DFT results

1. gas-phase dissociative electron attachment e⁻ + GaMe3(C2H4) → GaMe3⁻ + C2H4: ωB97M-V//ωB97X-D3(BJ) (remark: not checked against measurements) minimum energy thermochemically required for the reaction at 0 K 0.41 eV
2. gas-phase dissociative ionization e⁻ + Mn(MeCp)(CO)2 → Mn(MeCp)(CO) + CO⁺ + 2 e⁻: r²SCAN-D4//ωB97X-D3(BJ) (remark: not checked against measurements; a ground state's spin is unsure) minimum energy thermochemically required for the reaction at 0 K 15.57 eV